Simulation summary

formula	space group	system	observed	theory	remark	result
Sc2AsS	R-3m	Mo substituting for Sc, 1 in 14	-	optB88-vdW	doubtful: it includes the strain energy of another functional's geometry	substitution energy E_sub 3.81 eV
Hf₂Te₃	R3̄, no. 148	neutral vacant hafnium site (8-fold site), 30-atom cell, Te-rich growth conditions	-	HSE06 hybrid DFT	doubtful: it includes the strain energy of another functional's geometry	E_f -2.27 eV
SrNi₂Ge	P6₃/mmc, no. 194	neutral native strontium interstitial, 32-atom supercell, elemental reference states	-	MACE-MPA-0 (machine-learned potential)	-	E_f 2.79 eV
WRhPt	I4mm, no. 107	(110)-oriented surface, 9.7 Å slab	-	vdW-DF2	-	average DOS within approximately ±0.2 eV of the Fermi level 1.077 states/eV per atom
IrPt₂S₆	C2/m, no. 12	neutral vacant sulfur site (next to 3 Pt), periodic cell with 27 atoms	-	r2SCAN+D3(BJ)	-	average DOS within approximately ±0.4 eV of the Fermi level 0.385 states/eV per atom
Sr3Nb2O8	R-3m	-	-	MS2	doubtful: it includes the strain energy of another functional's geometry	formation energy from the elements -2.93 eV/atom
α-lithium nitride	-	substitutional carbon on the nitrogen site, substituted fraction x = 1/8	undoped Li3N (P6/mmm): band gap = 2.2 eV (300 K)	BLYP+D3(BJ)	-	calculated largest E_g near the Fermi energy 0.808 eV; calculated ε(lowest unoccupied) − ε(highest occupied) 0.000 eV
H₂I₃	Fdd2, no. 43	-	-	rVV10	doubtful	average DOS within approximately ±0.4 eV of the Fermi level 0.545 states/eV per atom
Mg₂Zn₂S₃Te	Cm, no. 8	(010)-oriented surface, 10.0 Å slab	-	r2SCAN+rVV10	-	ionization potential 6.11 eV
Cs₄RbCuSb₂	R3̄m, no. 166	(101̄0)-oriented surface, 9.1 Å slab	-	HSE06 hybrid DFT	doubtful: the gap is so narrow that the bands may be crossed or inverted	calculated minimum direct band gap 0.248 eV
Hf₂Ge	I4/mcm, no. 140	(100)-oriented surface, 6.5 Å slab	-	GGA-PBEsol	-	specific surface energy 2.62 J/m²
Ba₂Zn	I4/mmm, no. 139	(110)-oriented surface, 8.6 Å slab	-	HSE06 hybrid DFT	doubtful: it includes the strain energy of another functional's geometry	specific surface energy 0.37 J/m²
Bi₂Sb₂S₃Te₃	Pm, no. 6	isolated sheet, 1L	-	r2SCAN+D3(BJ)	-	ionization potential 5.43 eV
Co₆HfZr₂Si₆	I4/mmm, no. 139	-	-	SCAN+rVV10	doubtful: it includes the strain energy of another functional's geometry	formation energy from the elements -0.79 eV/atom
V2CrB6	P6/mmm	Zr substituting for V, 1 in 12	-	GGA-PBEsol	-	substitution energy E_sub 0.34 eV
Sc5AsTe5	C2/m	-	-	r2SCAN+SOC	-	average DOS within approximately ±0.4 eV of the Fermi level 0.404 states/eV per atom
Ni2Cu2Al3	R3m	-	-	MS0	-	average DOS within approximately ±0.2 eV of the Fermi level 0.510 states/eV per atom
Hf5S7Se3	Cm	-	-	rVV10	-	formation energy from the elements -1.57 eV/atom
NbAu2	P6/mmm	(10-10) surface, 4.0 Å film	-	HSE06 hybrid DFT	-	average DOS within approximately ±0.2 eV of the Fermi level 1.036 states/eV per atom
NbW2SnS8	P3m1	neutral S vacancy (site 4 of 8), 36-atom cell	-	r2SCAN meta-GGA	-	average DOS within approximately ±0.4 eV of the Fermi level 0.143 states/eV per atom
Ag2SnSSe2	Cmc21	-	-	GGA-PBEsol	-	Voigt–Reuss–Hill shear modulus 13.37 GPa; VRH Young's modulus 36.93 GPa; Hill-averaged Poisson ratio 0.382; polycrystalline longitudinal sound velocity 3.511 km/s; speed of sound (shear waves, polycrystal) 1.537 km/s; elastic-constant Debye temperature T_D 175.2 K
molybdenum phosphide	P6̄m2, no. 187	substitutional ruthenium on the molybdenum site, substituted fraction x = 1/27	-	r2SCAN+SOC	-	average DOS within approximately ±0.4 eV of the Fermi level 0.380 states/eV per atom
TiPd₂	I4/mmm, no. 139	(001)-oriented surface, 12.9 Å slab	-	HISS	-	calculated band gap E_g 0.00 eV
Ta2VO6	P42/mnm	Ti substituting for Ta, 1 in 8	-	HSE06 hybrid DFT	not the ground state; doubtful	calculated largest E_g near the Fermi energy 0.811 eV